Computed values

[r2SCAN+rVV10] triclinic ordered GeSe₀.₂₅S₀.₇₅ (P1̄, triclinic), Ta_Ge center, atomically ordered alloy, substitution at the 2i Wyckoff site, 3 neighbouring S atoms, average site–S distance 2.44 Å (remark: the spin is unsure): local magnetic moment on the Ta atom in charge state -2, within its PAW sphere = 0.53 μB
[r2SCAN+rVV10] stibnite Sb₂S₃ (Pnma, orthorhombic), Ta_Sb center, Wyckoff position 4c, coordinated by 5 S at an average distance of 2.70 Å (remark: a lower state may be missing; the spin is unsure): local magnetic moment on the Ta atom in charge state -2, within its PAW sphere = 0.97 μB